Task: estimate the HSE06 on r2SCAN geometries result for α-Ga2O3 (R-3c) with a 3.12% Si fraction on the Ga sublattice (1.3×10²¹ cm⁻³) (periodic array of neutral dopants, at the undoped r2SCAN lattice, no spin-orbit coupling) (remark: not checked against measurements).
Answer: rms electron–impurity matrix element times supercell volume at momentum transfer 0.70 Å⁻¹, 1.31 eV from the band edge 21 eV Å³

Task: estimate the LAK on r2SCAN geometries result for 7.6×10²⁰ cm⁻³ O-doped SiC (polytype 3C, F-43m, Si-site dopant fraction 1.56%) (periodic array of neutral dopants, at the undoped r2SCAN lattice, site symmetry mm2, no spin-orbit coupling) (remark: not checked against measurements).
Answer: rms electron–impurity matrix element times supercell volume at momentum transfer 1.44 Å⁻¹, 0.00 eV from the band edge 26 eV Å³

Q: What does LAK on r2SCAN geometries give for chlorine-doped GeO2 in the rutile (P42/mnm) structure (Cl on 3.12% of O sites, 2.2×10²¹ Cl atoms per cm³) (periodic array of neutral dopants, at the undoped r2SCAN lattice, no spin-orbit coupling) (remark: not checked against measurements)?
A: The rms electron–impurity matrix element times supercell volume at momentum transfer 0.90 Å⁻¹, 1.89 eV from the band edge is 53 eV Å³.

Q: What does TASK on r2SCAN geometries give for InN (space group P6_3mc) doped with 8.9×10²⁰ cm⁻³ of Sn replacing 2.78% of the In atoms (periodic array of neutral dopants, at the undoped r2SCAN lattice, no spin-orbit coupling) (remark: not checked against measurements)?
A: The rms electron–impurity matrix element times supercell volume at momentum transfer 0.55 Å⁻¹, 1.44 eV from the band edge is 48 eV Å³.

Q: What does DFT (r2SCAN) give for Ce-substituted R3m InGaZnO4 (Ga-site fraction 6.25%, dopant density 7.7×10²⁰ cm⁻³) (crystal with Ga and Zn in separate layers, periodic array of neutral dopants, at the undoped r2SCAN lattice, no spin-orbit coupling) (remark: not checked against measurements; its carriers are neither clearly free nor bound)?
A: The rms electron–impurity matrix element times supercell volume at momentum transfer 0.60 Å⁻¹, 1.09 eV from the band edge is 78 eV Å³.